DFT results

Calculations on trigonal ordered Cs0.5K0.5AgTe (P-3m1, #164) with PET-OMAD-S (machine-learned potential) yield an elastic stiffness c44 of 11.43 GPa, a VRH Poisson's ratio of 0.251, an isotropic aggregate VP of 2.889 km s⁻¹, a transverse elastic wave velocity in the polycrystal of 1.666 km s⁻¹ and a Debye temperature from elastic constants of 171.0 K.

With PET-OMat-S (machine-learned potential), we obtain for trigonal InSiCN (P3m1, #156) an elastic stiffness c44 of 90.86 GPa, a VRH Poisson's ratio of 0.223, an empirically predicted hardness HV of 16.06 GPa, an isotropic aggregate VP of 7.401 km s⁻¹, a transverse elastic wave velocity in the polycrystal of 4.419 km s⁻¹ and a Debye temperature from elastic constants of 621.2 K.

Calculations on tetragonal ordered Ga0.2Al0.8P (I-4, #82) with PET-OMAD-S+D3(BJ) (machine-learned potential) yield an elastic stiffness c44 of 56.82 GPa, a VRH Poisson's ratio of 0.288, an empirically predicted hardness HV of 6.499 GPa, an isotropic aggregate VP of 7.210 km s⁻¹, a transverse elastic wave velocity in the polycrystal of 3.937 km s⁻¹ and a Debye temperature from elastic constants of 482.5 K.

With PET-MAD-S 1.6 (machine-learned potential), we obtain for ScTi4Cu (P4/mmm) (remark: doubtful: it relaxed to a cell whose proportions differ from the given one's by over 8%) an elastic stiffness c44 of 61.76 GPa, a VRH Poisson's ratio of 0.325, an isotropic aggregate VP of 5.359 km s⁻¹, a transverse elastic wave velocity in the polycrystal of 2.728 km s⁻¹ and a Debye temperature from elastic constants of 350.9 K.

With MACE-MPA-0 (machine-learned potential), we obtain for SrCuN (P42/mmc) an elastic stiffness c44 of 27.54 GPa, a VRH Poisson's ratio of 0.297, an isotropic aggregate VP of 4.925 km s⁻¹, a transverse elastic wave velocity in the polycrystal of 2.648 km s⁻¹ and a Debye temperature from elastic constants of 338.7 K.

Calculations on tetragonal La5NaS8 (I-4, #82) with PET-OMat-S+D3(BJ) (machine-learned potential) yield an elastic stiffness c44 of 33.38 GPa, a VRH Poisson's ratio of 0.272, an isotropic aggregate VP of 4.892 km s⁻¹, a transverse elastic wave velocity in the polycrystal of 2.740 km s⁻¹ and a Debye temperature from elastic constants of 319.4 K.

With SevenNet-0 (machine-learned potential), we obtain for rhombohedral ordered Cd0.25Mg0.75S0.75Se0.25 (R3m, #160) an elastic stiffness c44 of 15.39 GPa, a VRH Poisson's ratio of 0.343, an isotropic aggregate VP of 5.021 km s⁻¹, a transverse elastic wave velocity in the polycrystal of 2.457 km s⁻¹ and a Debye temperature from elastic constants of 281.7 K.

Calculations on trigonal CsGaCdBr6 (P312, #149) with MACE-MPA-0 (machine-learned potential) yield an elastic stiffness c44 of 2.62 GPa, a VRH Poisson's ratio of 0.333, an isotropic aggregate VP of 2.033 km s⁻¹, a transverse elastic wave velocity in the polycrystal of 1.017 km s⁻¹ and a Debye temperature from elastic constants of 99.44 K.